DFT results

1. the gas-phase dissociation AlH2(NH3) → AlH2 + NH3: r2SCAN-D4//ωB97X-D3(BJ) (remark: not checked against measurements) BDE at 0 K 1.03 eV
2. the Σ29 (520)[001] symmetric tilt grain boundary in fluorite CoSi2: PBEsol + Landauer transport (remark: the same calculation in r2SCAN missed its lab check on pure metals' clean boundaries; its magnetic state is unsure) spin-up RA product 4.08 fΩ m², RA_↓ 4.08 fΩ m²
3. (benzene)(1,3-cyclohexadiene)ruthenium adsorbed on dried amorphous SiO2, with strained, exposed Si and 1.4 free OH per nm², coverage 0.69 per nm², intact: r2SCAN+rVV10 (remark: one small patch, and a learned potential made the glass; the surface is metastable, as it has a lower form) shortest C(adsorbate)-Si(surface) bond length 1.93 Å, largest Ru-C bond length change upon adsorption 0.212 Å, largest C-H bond length change upon adsorption 0.094 Å, largest Δd(C-C) on adsorption 0.053 Å
4. amorphous In-Ga-Zn oxide (In:Ga:Zn = 2:1:3), In atom (bonded to 5 O at 2.13 to 2.18 Å), defect-free, quenched sample 1: r2SCAN with semicore states (remark: such values missed their lab check, which had only other elements; a learned potential made the glass) ¹¹⁵In quadrupolar coupling constant C_Q 197 MHz
5. fcc Rh(100) with 7.8 H atoms per nm², deposited at random and annealed, mean of 2 samples, 116 Å² surface cell: PBEsol + Boltzmann transport (remark: the same calculation in r2SCAN missed its lab check) diffusivity of surface scattering, 1 - p (0 if perfectly specular) 0.459, resistivity size-effect coefficient per surface, Δρ × t, thick-film limit 3.08 μΩ cm nm
6. the reaction Hf(NH)* → Hf* + NH* on Hf/N-terminated HfN(100): rev-vdW-DF2 (remark: this method puts whole depositions too far uphill; the program warned about an electronic state) reaction energy with each species adsorbed separately 2.16 eV
7. gaseous InMe(OH2)⁻, doublet, in loosely held pieces, anion of: aqua(methyl)indium: ωB97X-D3(BJ) r(In-C) 2.270 Å, r(In-O) 3.588 Å
8. monoclinic hafnium oxide, hafnium-site lithium (Li_Hf), charge -2, spin 1/2, about C1 symmetry, nucleus: O with 1 Li at 1.93 Å and 2 Hf at 1.95 to 2.02 Å, 2.81 Å from the atom with the most spin: DFT-HSE06 (remark: this charge is never the stable one) l = 1 component of the spin population in the atom's PAW sphere 0.014 electrons
9. an O vacancy near the interface of monoclinic HfO2(001) on amorphous SiO2, 2.5 Å into the monoclinic HfO2 from interface 1, total charge +1, reaction: H in the O vacancy → the vacancy + H on a nearby anion: DFT-HSE06 (remark: one path at one site in one model; not checked against measurements) activation energy of the forward reaction 3.04 eV, reverse barrier 0.86 eV, energy change of the reaction (products minus reactants) 2.18 eV
10. organosilicate glass (SiCOH) with CH2 as a quarter of its bridges (modelled as Si32C16O48H32), reaction Si-C + H2O → Si-OH + H-C of one molecule with one Si-C bond, at one 1.86 Å bond picked as typical, with the attacked Si bonded to 2 O and 2 C, and the leaving C to 2 H and 2 Si at angles of 108°, 110° and 118° to the bond: r2SCAN+rVV10 (remark: not checked against measurements; the glass is a bond-switching model) pre-reaction complex (PRC) formation energy from the free gas molecule and the empty glass host -0.57 eV
11. antipolar orthorhombic (Pbca) Hf0.5Zr0.5O2 with Ti on 6.25% of the cation sites, clamped to the polar phase's (001) plane at +2% biaxial strain, in its own lowest orientation, one quasi-random Hf15Zr15Ti2O64 cell: DFT-PBEsol (remark: not checked against measurements) pseudocubic lattice parameter, shortest axis 4.907 Å, intermediate pseudocubic lattice constant 5.114 Å, longest pseudocubic axis 5.338 Å
12. the Al adatom on Al/Rh-terminated CsCl-type RhAl(110), ideal cut: r2SCAN + transition-state theory with r2SCAN vibrations (remark: this method missed its lab check on pure metals' adatoms; uses lower magnetic states in which it wasn't relaxed) log₁₀(D∥ / cm² s⁻¹) of the defect at 300 °C, parallel to [001] -7.9, log10(δD_s / cm³ s⁻¹) at 100 °C along [001], stoichiometric crystal -30.9, log10(δD_s / cm³ s⁻¹) at 300 °C along [001], stoichiometric crystal -23.5, log10(δD_s / cm³ s⁻¹) at 400 °C along [001], stoichiometric crystal -21.4